With DD-RSH-CAM, we obtain for neutral Va_Mo (next to 3 S and 3 Se) in WMo2S3Se3 (P3m1) (36 atoms per supercell) (remark: doubtful: the moment doesn't fit the electron count, so bands are partly filled on this k-mesh) a net μ_spin per cell of 1.5 Bohr magnetons and a maximum spin magnetic moment on a single atom of 0.252 Bohr magnetons.
Calculations on the (11-20) face of TiIrGe (P-6m2) (8.5 Å thick layer) with PBEsol yield a DOS within ~0.2 eV of E_F of 1.005 states/eV per atom.
Calculations on Cl substituting for Se (site 2 of 5) in Zn7Se5Te2 (R3m) (1 in 15) with PBEsol (remark: doubtful: it relaxed to a cell whose proportions differ from the given one's by over 8%) yield a substitutional energy of 1.05 eV.
Calculations on Ru substituting for Fe in SrFe2In3 (Cmcm) (1 in 8) with HSE06 (remark: not the ground state) yield a DOS within ~0.4 eV of E_F of 0.336 states/eV per atom, a spin polarisation of the electronic states near the Fermi level of -7.89 %, a net μ_spin per cell of 21.05 Bohr magnetons and a maximum spin magnetic moment on a single atom of 3.201 Bohr magnetons.
With PBEsol+DMFT, we obtain for SrRhAl4Si2 (P4/mmm) a long-time d-shell moment in the paramagnet (maximum over sites) of 0.021 Bohr magnetons and a largest instantaneous d-shell moment m_inst of 1.071 Bohr magnetons.
With r2SCAN, we obtain for Sc_Ca (4-fold site) in Ca4PdN2 (Cmcm) (1 in every 16 substituted) a lattice parameter a of 3.631 Å, a unit cell dimension b of 11.97 Å, a c lattice constant of 12.42 Å and a change in cell volume per atom of -1.208 %.
Calculations on the (110) face of Zr4Ta2C5 (C2/m) (9.3 Å thick layer) with r2SCAN yield a computed bandgap energy of 0.00 eV.
With HSE06, we obtain for the (010) face of Ta2NbAsP2 (Amm2) (19.9 Å thick layer) (remark: doubtful: it includes the strain energy of another functional's geometry) a surface energy per unit area of 2.82 J/m2.